{"compound": "clean a-Al2O3", "system": "ligand transfer O* + SF4 → O-SF3* + F*, which hands F to a top Al atom (originally bonded to 3 O), cell area 1.11 nm²", "method": "r2SCAN+rVV10", "remark": "not checked against measurements; one patch of a glass that a learned potential made", "reaction energy referenced to the separated reactants [eV]": -2.30}
{"compound": "4H-SiC", "space_group": "P63mc", "system": "Ti on Si's site next to interstitial F, 4H polytype, charge 0, spin 1/2, on the quasi-cubic site of Si, about Cs symmetry, nucleus: Si with 4 C at 1.81 to 1.96 Å and 1 Ti at 2.58 Å, 2.58 Å from the atom with the most spin", "method": "r2SCAN on HSE06 geometries", "remark": "this charge is never the stable one", "spin-up minus spin-down electron count in the atom's Voronoi cell [electrons]": 0.042}